Computed values

Crystal  Space group  Case  expt.  Functional  Remark  Result
KNaLaNbO5  P4/nmm  Nb-site Ru (Ru_Nb), 1/4 substitution  -  r2SCAN meta-GGA  doubtful: differences from other cells or methods may come from unequal k-meshes, smearings or other settings  maximum spin magnetic moment on a single atom 1.583 Bohr magnetons
FeIr2Pt  I-4m2  -  -  PET-OMat-S (machine-learned potential)  without LO-TO splitting  top zone-centre optical mode 206 1/cm
Sc2PdAu  P4/mmm  (110) surface, 7.0 Å film  -  r2SCAN meta-GGA  -  work function 3.48 eV
TbRu2P2  I4/mmm  (100)-oriented surface, d_slab = 6.0 Å  -  HISS  -  net magnetization 1.35 μ_B/atom
TaGe2  P6222  -  a = 4.958, c = 6.751 Å (CrSi2 type), density 11.392 g/cm³ (CrSi2 type, X-ray density)  r2SCAN meta-GGA  -  a 4.972 Å; c-axis length 6.742 Å; crystal density 11.26 g/cm3; mean nearest-neighbour distance 2.659 Å; minimum distance between any two atoms 2.652 Å
ZnPSeS2  C2/m  -  -  mTASK  -  effective mass of electrons 0.41 m_0
LaAuIn  Pnma  (001)-oriented surface, d_slab = 12.3 Å  -  r2SCAN meta-GGA  -  surface energy σ 1.06 J/m^2
Na2CN2  C2/m  (100) surface, 7.1 Å film  -  rev-vdW-DF2  -  conduction band minimum below the vacuum level 2.16 eV
VWCr2  P4/mmm  W-site Zr (Zr_W), 1/8 substitution  -  r2SCAN+SOC  -  energy of substitution 1.34 eV
HfZr2Co3  P-3m1  (10-10)-oriented surface, d_slab = 3.8 Å  -  PBEsol+DMFT  -  highest long-lived on-site d-electron moment in the paramagnetic (PM) phase 0.161 Bohr magnetons; maximum instantaneous local moment of a d shell 1.450 Bohr magnetons; quasiparticle mass enhancement 1/Z 1.196
Y4ZnAl3  P4/mmm  (110) surface, 5.0 Å film  -  DFT (PBEsol)  doubtful  near-Fermi-level density of states (DOS, window half-width ≈ 0.2 eV) 0.764 states/eV per atom
Nb2W2S3Se5  Pm  neutral S antisite on the Se site (S_Se) (site 5 of 5), periodic cell with 24 atoms  -  r2SCAN+D3(BJ)  -  avg. 1NN radial relaxation around the defect (+ outward, − inward) -0.038 Å; largest host-atom relaxation distance 0.049 Å
Mn4Ir2Co4CuAuAl4  I-42m  -  -  TASK  -  net magnetization 1.26 μ_B/atom
KBaHgSb  F-43m  -  -  HSE06 hybrid DFT  -  a 8.346 Å; crystal density 5.699 g/cm3; mean nearest-neighbour distance 3.614 Å; mean interatomic distance between antimony and its 8 nearest neighbouring atoms 3.614 Å
Re2SeTe3  P-1  nanosheet, layer count 2  -  SevenNet-0+D3(BJ) (machine-learned potential)  -  cleavage energy 0.58 J/m^2
Zn5STe4  Imm2  (100) surface, 8.4 Å film  -  DFT-LDA  -  calculated bandgap 1.85 eV